Computed values

trigonal SnSi5C6 (P3m1) | PBE | modulus of rigidity (Hill average) 155.5 GPa | aggregate Young's modulus Y (VRH) 367.1 GPa | c11 417.9 GPa | c12 94.91 GPa
rhombohedral MgZnSi2O6 (R3) | MACE-MPA-0 (machine-learned potential) | modulus of rigidity (Hill average) 89.52 GPa | aggregate Young's modulus Y (VRH) 230.1 GPa | c11 392.2 GPa | c12 142.0 GPa | c13 71.87 GPa | c33 288.1 GPa
cubic Mg2CdPr (Fm-3m) | MACE-MPA-0 (machine-learned potential) | modulus of rigidity (Hill average) 27.50 GPa | aggregate Young's modulus Y (VRH) 67.68 GPa | c11 68.76 GPa | c12 28.42 GPa | c44 33.85 GPa | highest Γ-point phonon frequency of the simulation cell 214.0 cm^-1
Ga6PN2As3 (P31m) | PET-OMat-S (machine-learned potential) | modulus of rigidity (Hill average) 46.66 GPa | aggregate Young's modulus Y (VRH) 117.3 GPa | highest Γ-point phonon frequency of the simulation cell 524.3 cm^-1 | ΔH_mix relative to Ga2PAs (P3m1) and Ga2NAs (P3m1) -20.76 meV per atom
hexagonal TaP (P-6m2) | PET-OMAD-S (machine-learned potential) | modulus of rigidity (Hill average) 113.0 GPa | aggregate Young's modulus Y (VRH) 284.8 GPa | c11 268.8 GPa | c12 118.4 GPa | c13 166.6 GPa | c33 405.8 GPa
monoclinic TaVCN (Cm) | MACE-MPA-0 (machine-learned potential) | modulus of rigidity (Hill average) 108.4 GPa | aggregate Young's modulus Y (VRH) 290.3 GPa | highest Γ-point phonon frequency of the simulation cell 555.4 cm^-1 | ΔH_mix relative to TaVN2 (Pmm2) and TaVC2 (Pmm2) 31.27 meV per atom | Voigt-Reuss-Hill Poisson ratio ν_VRH 0.339 | v_L (polycrystal) 6.513 km/s
Ge4SnSiN8 (Pm) | MACE-MPA-0 (machine-learned potential) | modulus of rigidity (Hill average) 57.77 GPa | aggregate Young's modulus Y (VRH) 154.1 GPa | highest Γ-point phonon frequency of the simulation cell 861.9 cm^-1 | ΔH_mix relative to Ge2SiN4 (Pm) and Ge2SnN4 (Pm) 24.59 meV per atom
trigonal AlGa2F9 (P-3m1) | SevenNet-0 (machine-learned potential) | modulus of rigidity (Hill average) 58.26 GPa | aggregate Young's modulus Y (VRH) 149.1 GPa | highest Γ-point phonon frequency of the simulation cell 691.7 cm^-1 | Voigt-Reuss-Hill Poisson ratio ν_VRH 0.280 | v_L (polycrystal) 7.369 km/s | transverse wave speed c_T in a polycrystalline solid 4.075 km/s
orthorhombic ordered InP0.5As0.5 (Pmn2_1) | GFN1-xTB (tight binding) | modulus of rigidity (Hill average) 19.63 GPa | aggregate Young's modulus Y (VRH) 53.14 GPa | Voigt-Reuss-Hill Poisson ratio ν_VRH 0.353 | empirical-model Hv 2.965 GPa | v_L (polycrystal) 4.115 km/s | transverse wave speed c_T in a polycrystalline solid 1.960 km/s
hexagonal Ni2AsI (P-6m2) | PET-OMat-S (machine-learned potential) | modulus of rigidity (Hill average) 17.14 GPa | aggregate Young's modulus Y (VRH) 47.96 GPa | c11 126.4 GPa | c12 68.92 GPa | c13 58.64 GPa | c33 95.46 GPa
hexagonal Hf3ZrNb4N8 (P-6m2) | PET-MAD-S 1.6 (machine-learned potential) | modulus of rigidity (Hill average) 179.7 GPa | aggregate Young's modulus Y (VRH) 430.6 GPa | c11 485.6 GPa | c12 140.2 GPa | c13 83.76 GPa | c33 553.1 GPa
trigonal Mg2CdZn3S3Se3 (P31m) | PET-OMAD-S (machine-learned potential) | modulus of rigidity (Hill average) 21.50 GPa | aggregate Young's modulus Y (VRH) 57.43 GPa | highest Γ-point phonon frequency of the simulation cell 347.5 cm^-1 | ΔH_mix relative to MgZnSSe (P3m1) and CdZnSSe (P3m1) -1.156 meV per atom